Calculated properties

formula  symmetry  case  method  remark  result
MgAl2SiN4  I-42m  N vacancy  HSE  -  (-/0) CTL above the VBM 4.46 eV; (-/0) CTL below the CBM 0.03 eV
UBa₂Na₂O₂S₄  P1̄  S-site vacancy, 2i Wyckoff site with reduced coordinates (0.32, 0.66, 0.82)  r2SCAN with HSE06 band edges  further charges may be stable  (+/2+) CTL above the VBM 0.92 eV; (+/2+) CTL below the CBM 1.63 eV
Ag2Al2TeS3  C2  Si on Al's site  r2SCAN with HSE06 band edges  further charges may be stable  (-/+) CTL above the VBM 2.15 eV; (-/+) CTL below the CBM 0.45 eV
beta-Si3N4  P63/m  O on N's site next to a vacancy of N  HSE  O_N–v_N(-2) has rearranged away from the named sites  (2-/-) CTL above the VBM 4.21 eV; (2-/-) CTL below the CBM 1.56 eV
InLi₄AsO₆  C2  substitutional F impurity at the O site, 4c site (0.22, 0.01, 0.73)  HSE  -  (-/+) CTL above the VBM 3.65 eV; (-/+) CTL below the CBM 1.24 eV
MgBa₂B₆O₁₂  R3̄  substitutional Be impurity at the B site  r2SCAN with HSE06 band edges  further charges may be stable  (-/0) CTL above the VBM 1.70 eV; (-/0) CTL below the CBM 5.49 eV
Bi₂Sr₂O₂Se₃  C2/m  substitutional F impurity at the O site  r2SCAN with HSE06 band edges  -  (-/+) CTL above the VBM 1.39 eV; (-/+) CTL below the CBM 0.30 eV
Na6MgS4  P63mc  Mg vacancy  r2SCAN with HSE06 band edges  further charges may be stable  (0/2+) CTL above the VBM 0.92 eV; (0/2+) CTL below the CBM 2.64 eV; (2-/0) CTL above the VBM 1.45 eV; (2-/0) CTL below the CBM 2.11 eV